Simulation summary

defect chalcopyrite ZnIn2Se4 by r2SCAN meta-GGA (remark: without LO-TO splitting) -> highest Γ-point phonon frequency 215 cm⁻¹
half-Heusler TiPtGe (space group F-43m), -1% biaxial strain in the (111) plane by DFT (PBE) (remark: without LO-TO splitting) -> highest Γ-point phonon frequency 245 cm⁻¹
YAlO3 (space group R-3c, no. 167) by DFT (PBEsol) (remark: without LO-TO splitting) -> highest Γ-point phonon frequency 763 cm⁻¹
K2TiMoO6 (space group P4/mmm, no. 123) by PET-OMat-S (machine-learned potential) (remark: without LO-TO splitting) -> highest Γ-point phonon frequency 714 cm⁻¹
Li2ClI (space group R-3m, no. 166), -2.4% biaxial strain parallel to (10-10) by DFT-LDA (remark: without LO-TO splitting) -> highest Γ-point phonon frequency 365 cm⁻¹
ScPb2BiO6 (space group Pmm2, no. 25) by MACE-MPA-0+D3(BJ) (machine-learned potential) (remark: without LO-TO splitting) -> highest Γ-point phonon frequency 616 cm⁻¹
Bi, sheet by rev-vdW-DF2 (remark: without LO-TO splitting) -> highest Γ-point phonon frequency 142 cm⁻¹
K2As2SnS6 (space group P-3, no. 147) by DFT (PBE) (remark: without LO-TO splitting) -> highest Γ-point phonon frequency 383 cm⁻¹